Calculations on W2MoSe6 (space group P-6m2) (at 2 GPa) with r2SCAN+D3(BJ) yield a ΔV/V0 of -4.014 %.
With r2SCAN, we obtain for Sc2FeAlC (space group P4/mmm) (at 9 GPa) a ΔV/V0 of -5.904 %.